Computed values

With r2SCAN meta-GGA, we obtain for P trapped at a vacancy of Ni in Ni3Al (trinickel aluminide) (space group Pm-3m, No. 221) (remark: not checked against measurements; run without spin, though r2SCAN would give the crystal moments) a common logarithm of the vacancy content per matrix atom that puts half of the P in P–vacancy complexes at 100 °C of -44.9, a common logarithm of the vacancy content per matrix atom that puts half of the P in P–vacancy complexes at 400 °C of -25.5 and a common logarithm of the vacancy content per matrix atom that puts half of the P in P–vacancy complexes at 800 °C of -16.6.